First-principles data

a-InGaZnO4 (low density, 5.53 g/cc), O atom (neighbours Ga at 1.93 Å (which has 4 O), Ga at 1.96 Å (4 O), Ga at 1.97 Å (4 O), Ga at 2.13 Å (5 O); 2.21 Å from the defect) at an O vacancy (charge +2; the missing O was bonded to 2 Ga and 1 Zn; nearest metals Ga at 1.8 Å, Zn at 2.0 Å, Ga at 2.1 Å, Ga at 3.3 Å and Ga at 3.7 Å), 1 eV smearing, energy calibration from the experimental ZnO peak position by r2SCAN with a full core hole (remark: not checked against measurements; a learned potential made the glass) => height of the only peak in the O K-edge absorption cross-section 1.45 Mb